DFT results

Formula; Space group; Functional; Remark; Result
SrCaSn2O6; P4/mmm; SevenNet-0 (machine-learned potential); -; "second-order elastic constant C44 66.59 GPa; Voigt-Reuss-Hill Poisson ratio ν_VRH 0.268; polycrystalline P-wave velocity 6.649 km/s; aggregate shear-wave velocity V_S 3.745 km/s; elastic Debye temperature θ_D 518.8 K"
trigonal GaInAsBi; P3m1; PBE+D3; doubtful; "second-order elastic constant C44 17.00 GPa; Voigt-Reuss-Hill Poisson ratio ν_VRH 0.290; polycrystalline P-wave velocity 3.476 km/s; aggregate shear-wave velocity V_S 1.890 km/s; elastic Debye temperature θ_D 199.4 K"
CsCl-type ScCu; -; PBE; -; "second-order elastic constant C44 48.14 GPa; Voigt-Reuss-Hill Poisson ratio ν_VRH 0.303; polycrystalline P-wave velocity 5.222 km/s; aggregate shear-wave velocity V_S 2.778 km/s; elastic Debye temperature θ_D 356.9 K"
trigonal Sc2YN3; P-3m1; PET-OMAD-S (machine-learned potential); -; second-order elastic constant C44 148.3 GPa